HSE06 hybrid DFT run on CuLiO4Sr2 (P4/mmm), in the LiSr2AgO4 lattice (remark: without LO-TO splitting) finished: top optical phonon = 563 cm-1